Within DFT (r2SCAN), a-Si₂₈.₉Ca₁₄.₉O₂₃N₃₃.₁ (remark: a learned potential made the glass) is found to have a static dielectric constant of 9.87.

Within a learned potential, a-Si-Al-La-O (cation ratio Si:Al:La = 65:28:7) is found to have a density of 2.630 g/cm³, a number density of 69.16 atoms/nm³ and a mean coordination of the cations of 4.239.

Within DFT (r2SCAN), titanium-tantalum-copper metallic glass (55 at.% Ti, 30 at.% Ta and 15 at.% Cu) (remark: a learned potential made the glass) is found to have a density of 8.922 g/cm³, a mean coordination of 12.4, a mean bond length of 2.875 Å and a formation energy of 0.115 eV/atom.

Within r2SCAN with HSE06's shift, amorphous B66Mg19Al15 oxide (remark: a learned potential made the glass) is found to have a theoretical Tauc gap of 7.05 eV and a refractive index at 633 nm of 1.539.

amorphous La51Al49 oxynitride with 12% N was studied in r2SCAN+rVV10 (remark: a learned potential made the glass), where its density equals 5.027 g/cm³, its Young's modulus equals 92.8 GPa, its mean coordination of the cations equals 5.41, its mean bond length equals 2.238 Å and its formation energy equals -3.23 eV/atom.

Within r2SCAN+rVV10, a-IGTO (Ga:In:Sn = 44:34:22) (remark: a learned potential made the glass) is found to have a density of 6.193 g/cm³, a Young's modulus of 117 GPa, a mean coordination of the cations of 5.26, a mean bond length of 2.034 Å and a formation energy of -1.87 eV/atom.

a-IZO (In:Zn = 82:18) was studied in DFT (r2SCAN) (remark: a learned potential made the glass), where its static dielectric constant equals 15.9.

amorphous germanium-selenium-sulfur (48 at.% Ge, 46 at.% Se and 6 at.% S) was studied in r2SCAN with HSE06's shift (remark: a learned potential made the glass), where its refractive index at 1550 nm equals 3.454.

Within DFT (r2SCAN), a-Si-Ta-O (cation ratio Si:Ta = 71:29) (remark: a learned potential made the glass) is found to have a formation energy of -2.922 eV/atom.

a-Hf-Si-Sr-O (cation ratio Hf:Si:Sr = 53:25:22) was studied in r2SCAN+rVV10 (remark: a learned potential made the glass), where its density equals 6.413 g/cm³, its Young's modulus equals 95.7 GPa, its mean coordination of the cations equals 5.75, its mean bond length equals 2.148 Å and its formation energy equals -3.48 eV/atom.

a-Sn-Zn-In-Ge-O (cation ratio Sn:Zn:In:Ge = 38:31:18:13) was studied in r2SCAN with HSE06's shift (remark: a learned potential made the glass), where its refractive index at 633 nm equals 2.020.

amorphous Si51Mg23Al21B5 oxide was studied in r2SCAN with HSE06's shift (remark: a learned potential made the glass), where its theoretical Tauc gap equals 6.28 eV and its refractive index at 633 nm equals 1.552.

Within r2SCAN+rVV10, a-Zr-Hf-La-O (cation ratio Zr:Hf:La = 57:28:15) (remark: a learned potential made the glass) is found to have a density of 6.723 g/cm³, a Young's modulus of 133 GPa, a mean coordination of the cations of 6.61, a mean bond length of 2.189 Å and a formation energy of -3.71 eV/atom.

Within r2SCAN+rVV10, a-Ti-Zr-Nb-O (cation ratio Ti:Zr:Nb = 49:42:9) (remark: a learned potential made the glass) is found to have a density of 4.777 g/cm³, a Young's modulus of 133 GPa, a mean coordination of the cations of 6.12, a mean bond length of 2.036 Å and a formation energy of -3.40 eV/atom.

Within r2SCAN with HSE06's shift, amorphous Si85Al15 oxynitride with 50% N (remark: a learned potential made the glass) is found to have a theoretical Tauc gap of 5.41 eV and a refractive index at 633 nm of 1.781.

a-Zn-Ga-Al-Sn-O (cation ratio Zn:Ga:Al:Sn = 40:27:17:16) was studied in r2SCAN with HSE06's shift (remark: a learned potential made the glass), where its refractive index at 633 nm equals 1.905.

Within r2SCAN with HSE06's shift, a-Si₃₃.₆Ca₅.₃B₂O₂₆N₃₃.₁ (remark: a learned potential made the glass) is found to have a theoretical Tauc gap of 4.74 eV and a refractive index at 633 nm of 1.819.

Within r2SCAN with HSE06's shift, a-Zr₂₁.₁Al₁₀Y₅.₉O₅₆.₇N₆.₃ (remark: a learned potential made the glass) is found to have a theoretical Tauc gap of 4.05 eV and a refractive index at 633 nm of 2.127.

a-Zr-Si-Y-O (cation ratio Zr:Si:Y = 40:30:30) was studied in DFT (r2SCAN) (remark: a learned potential made the glass), where its static dielectric constant equals 14.8.

amorphous Y31Si24Zr24Hf21 oxynitride with 16% N was studied in r2SCAN+rVV10 (remark: a learned potential made the glass), where its density equals 5.675 g/cm³, its Young's modulus equals 112 GPa, its mean coordination of the cations equals 5.72, its mean bond length equals 2.118 Å and its formation energy equals -3.24 eV/atom.

a-Hf-Al-Si-Nb-O (cation ratio Hf:Al:Si:Nb = 50:21:18:11) was studied in r2SCAN with HSE06's shift (remark: a learned potential made the glass), where its theoretical Tauc gap equals 4.43 eV and its refractive index at 633 nm equals 1.950.

Within r2SCAN+rVV10, a-(Hf₀.₅₁Si₀.₄Zr₀.₀₉)O₂ (remark: a learned potential made the glass) is found to have a density of 6.231 g/cm³, a Young's modulus of 111 GPa, a mean coordination of the cations of 5.30, a mean bond length of 1.966 Å and a formation energy of -3.38 eV/atom.

amorphous aluminum-tungsten-silicon-phosphorus (29 at.% Al, 28 at.% W, 18 at.% Si and 25 at.% P) was studied in DFT (r2SCAN) (remark: a learned potential made the glass), where its density equals 7.466 g/cm³, its mean coordination equals 9.86, its mean bond length equals 2.716 Å and its formation energy equals -0.0203 eV/atom.

Within r2SCAN with HSE06's shift, amorphous germanium-antimony-tellurium-selenium (49 at.% Ge, 6 at.% Sb, 18 at.% Te and 27 at.% Se) (remark: a learned potential made the glass; this method failed a lab check: Tauc gap, between like materials) is found to have a theoretical Tauc gap of 0.508 eV.